orthorhombic ScSr2TaO6 (scandium strontium tantalum oxide) (Pmm2, no. 25) (+1% [100] uniaxial strain) was studied in PBE+rVV10L, where its calculated band gap equals 1.4 eV. HfNbAl6 (C2/m) was studied in PBEsol, where its calculated band gap equals 0.0 eV. Within HSE06@PBE, cubic ordered Hf0.25Zr0.75Se2 (P-43m, no. 215) is found to have a calculated band gap of 1.5 eV. Y3NbO7 (Cmmm) (at 10 GPa) was studied in GLLB-SC, where its calculated band gap equals 4.9 eV. Within PBEsol, 3C-SiC (F-43m) (-1% uniaxial strain along [001]) is found to have a calculated band gap of 1.1 eV. In experiments on unstrained SiC (β (cubic, diamond-type), F-43m), the band gap is 2.2 eV. Within LDA, monoclinic Sn5SbAs6 (Cm, no. 8) is found to have a calculated band gap of 0.0 eV. InGa3P2Sb2 (Pm) was studied in r²SCAN+D3(BJ), where its calculated band gap equals 0.0 eV. orthorhombic ordered Sn0.5Ge0.5S (Pmn21, no. 31) was studied in HSE06, where its calculated band gap equals 1.3 eV. Within PBE0@PBE, orthorhombic ordered Sn0.5Ge0.5N (Ima2, no. 46) (+1% biaxial strain in (001), no Poisson relaxation) (remark: doubtful: the step to a band edge, which was taken from another method's bands, may not hold here) is found to have a calculated band gap of 2.2 eV. Within HSE06@PBE, Ga5Al3Se8 (P3m1) (-2% biaxial strain in the (0001) plane) is found to have a calculated band gap of 1.9 eV. Within LDA, hexagonal Pb3Si3P8 (P-6, no. 174) (in the Ge3Si3P8 lattice) is found to have a calculated band gap of 0.0 eV. tetragonal ZrO2 (zirconium oxide) (P42/nmc, no. 137) was studied in AM05, where its calculated band gap equals 4.0 eV. Experimentally, it has a band gap of 5.8 eV (tetragonal). Within LDA (VWN), TiO2(B) (C2/m) is found to have a calculated band gap of 2.8 eV. Experimentally, TiO2 (C2/m) has a band gap of 3.0 eV (TiO2 (B), n-type). Within r2SCAN, B2NAs (Imm2) is found to have a calculated band gap of 0.0 eV. Within PBE, In4Ga2As3Sb3 (Amm2) is found to have a calculated band gap of 0.0 eV. A sheet of Bi4Sb2Te9 (+1% biaxial strain in its plane) was studied in HSE06, where its calculated band gap equals 1.1 eV.